DFT results

Within HSE06 on r2SCAN geometries, a Zn atom (bonded to 4 O at 1.90 to 2.14 Å) in amorphous multicomponent oxide with In, Ga and Zn cations in a mole ratio of 1:1:2 (quenched sample no. 6, free of defects) (remark: such values missed their lab check; a learned potential made the glass) is found to have a C_Q(⁶⁷Zn) of 34.6 MHz.

A defect pair of a substitutional B dopant and a substitutional Ga dopant in c-elemental silicon (charge -1, spin 1/2, about C3v symmetry, nucleus: Si with 4 Si at 2.36 to 2.40 Å, 3.63 Å from the atom with the most spin, mean of 3 alike) was studied in HSE06 (remark: probably depends on the cell's size; the isotropic part lacks core polarization), where its eigenvalue of A(²⁹Si) closest to zero equals -14.5 MHz, its ²⁹Si hyperfine parameter A2 (principal values ordered by magnitude) equals -14.8 MHz and its ²⁹Si principal hyperfine coupling constant of largest magnitude equals -33.9 MHz.

Within r2SCAN ΔSCF on r2SCAN+rVV10 geometries, an O atom (bonded to C and Al) of intact adsorbed Al(OiPr)3 on silanol-terminated SiO2 (α-cristobalite, (101) face) with 4.9 single ≡Si–OH sites per nm² (surface coverage 0.61 nm⁻²) (remark: not checked against measurements) is found to have a core-level O 1s binding-energy shift (relative to O bonded to C and Al in gaseous Al(OiPr)3) of -0.64 eV, an initial-state part of the O 1s shift (relative to O bonded to C and Al in gaseous Al(OiPr)3) of -0.16 eV and a final-state (screening) part of the O 1s shift (relative to O bonded to C and Al in gaseous Al(OiPr)3) of -0.48 eV.

The reaction HfCp2Cl2 → Hf(C5H5)2Cl* + Cl* (HfCp2Cl2 = dichlorobis(cyclopentadienyl)hafnium) at a full inhibitor layer of butanethiol (bound by BuSH → C4H9S* + ½ H2; 6.1 per nm²), less one molecule per cell, on clean Cu(111) (1.48 nm² supercell) was studied in rev-vdW-DF2//r2SCAN+rVV10 (remark: not checked against measurements; a product has no bond to the surface, and might desorb; a surface atom is drawn up, over an unknown barrier; the inhibitors move aside, over an unknown barrier), where its reaction energy from the separated reactants to the adsorbed products equals 1.13 eV.